Calculated properties

formula, system, functional, remark, net Rh growth per cycle at 200 °C [atoms/nm²]
"thermal ALD of Rh on Rh(111) from RhH(PF3)4, then N2H4", "doses: 10 Pa for 2 s then 100 Pa for 10 s, with 5 s purges", a mean-field microkinetic model on r2SCAN+rVV10//rev-vdW-DF2 (worse than guessing on published processes), "this model missed its lab check; the slab's lower magnetic state isn't used; unlimited, CVD-like growth from an endless supply of gas, with solid Rh2P favoured; the precursor alone deposits more if its residues can form a compound; not yet steady", 0.64